Computed values

P42/nmc tetragonal Hf0.5Zr0.5O2, Gd on 6.25% of cation sites, compensating O vacancies on 1.56% of O sites, polar-phase (111) in-plane lattice, ε_∥ = -3%, this phase in its lowest-energy epitaxial orientation, single quasirandom Hf15Zr15Gd2O63 supercell; r²SCAN+rVV10 (remark: the tetragonal cell is distorted, and is tetragonal only on average); mean Gd charge state from Bader partitioning, positive for electron loss: 2.22 e; mean Hf charge state from Bader partitioning, positive for electron loss: 2.72 e; mean Zr charge state from Bader partitioning, positive for electron loss: 2.69 e; mean O charge state from Bader partitioning, positive for electron loss: -1.36 e
m-Hf0.5Zr0.5O2 (space group P21/c) with substitutional Gd at 12.5% and Ti at 6.25% of cation sites plus charge-compensating vacancies at 3.12% of O sites, stress-free, Hf13Zr13Gd4Ti2O62 SQS supercell, one configuration; r²SCAN+rVV10; mean Gd charge state from Bader partitioning, positive for electron loss: 2.20 e; mean Hf charge state from Bader partitioning, positive for electron loss: 2.71 e; mean Zr charge state from Bader partitioning, positive for electron loss: 2.68 e; mean Ti charge state from Bader partitioning, positive for electron loss: 2.32 e; mean O charge state from Bader partitioning, positive for electron loss: -1.35 e
O-deficient, Gd-doped monoclinic ZrO2 (P21/c), 12.5% of cation sites holding Gd and 3.12% of O sites empty for charge neutrality, stress-free, Zr28Gd4O62 SQS supercell, one configuration; r²SCAN+rVV10; mean Gd charge state from Bader partitioning, positive for electron loss: 2.20 e; mean Zr charge state from Bader partitioning, positive for electron loss: 2.67 e; mean O charge state from Bader partitioning, positive for electron loss: -1.35 e
O-deficient, Gd-doped monoclinic ZrO2 (P21/c), 12.5% of cation sites holding Gd and 3.12% of O sites empty for charge neutrality, polar-phase (001) in-plane lattice, ε_∥ = -2%, this phase in its lowest-energy epitaxial orientation, single quasirandom Zr28Gd4O62 supercell; r²SCAN+rVV10; mean Gd charge state from Bader partitioning, positive for electron loss: 2.19 e; mean Zr charge state from Bader partitioning, positive for electron loss: 2.67 e; mean O charge state from Bader partitioning, positive for electron loss: -1.35 e
O-deficient, Gd-doped monoclinic HfO2 (P21/c), 6.25% of cation sites holding Gd and 1.56% of O sites empty for charge neutrality, polar-phase (111) in-plane lattice, ε_∥ = +2%, this phase in its lowest-energy epitaxial orientation, single quasirandom Hf30Gd2O63 supercell; r²SCAN+rVV10; mean Gd charge state from Bader partitioning, positive for electron loss: 2.20 e; mean Hf charge state from Bader partitioning, positive for electron loss: 2.71 e; mean O charge state from Bader partitioning, positive for electron loss: -1.36 e
Gd,Ga-codoped polar orthorhombic (Pca2_1) Hf0.5Zr0.5O2 with Gd on 3.12% and Ga on 3.12% of the cation sites and compensating vacancies on 1.56% of the O sites, stress-free, Hf15Zr15GdGaO63 SQS supercell, one configuration; r²SCAN+rVV10; mean Gd charge state from Bader partitioning, positive for electron loss: 2.21 e; mean Hf charge state from Bader partitioning, positive for electron loss: 2.73 e; mean Zr charge state from Bader partitioning, positive for electron loss: 2.68 e; mean Ga charge state from Bader partitioning, positive for electron loss: 1.99 e; mean O charge state from Bader partitioning, positive for electron loss: -1.36 e
Hf0.5Zr0.5O2 (polar orthorhombic, No. 29) doped with Gd and Ta on 12.5% and 12.5% of the cation sites respectively, stress-free, Hf12Zr12Gd4Ta4O64 SQS supercell, one configuration; r²SCAN+rVV10; mean Gd charge state from Bader partitioning, positive for electron loss: 2.20 e; mean Hf charge state from Bader partitioning, positive for electron loss: 2.73 e; mean Zr charge state from Bader partitioning, positive for electron loss: 2.69 e; mean Ta charge state from Bader partitioning, positive for electron loss: 3.03 e; mean O charge state from Bader partitioning, positive for electron loss: -1.34 e
t-phase (P42/nmc) Hf0.5Zr0.5O2 with Gd and Ge dopants on 12.5% and 6.25% of the cation sites and compensating vacancies on 3.12% of the O sublattice, stress-free, Hf13Zr13Gd4Ge2O62 SQS supercell, one configuration; r²SCAN+rVV10; mean Gd charge state from Bader partitioning, positive for electron loss: 2.21 e; mean Hf charge state from Bader partitioning, positive for electron loss: 2.73 e; mean Zr charge state from Bader partitioning, positive for electron loss: 2.69 e; mean Ge charge state from Bader partitioning, positive for electron loss: 2.49 e; mean O charge state from Bader partitioning, positive for electron loss: -1.36 e